According to PBEsol on HSE06 geometries, a pair made of a Nb dopant on a Zr site and a Ga dopant on a Zr site in monoclinic O2Zr (charge +1, spin 1/2, about C1 symmetry, nucleus: Zr with 7 O at 2.04 to 2.31 Å, 2.31 Å from the atom with the most spin) (remark: a lower, rearranged state exists; the isotropic part is numerically unsure by about 3 MHz; the isotropic part lacks core polarization) has an isotropic hyperfine parameter a for zirconium-91 of 7.58 MHz.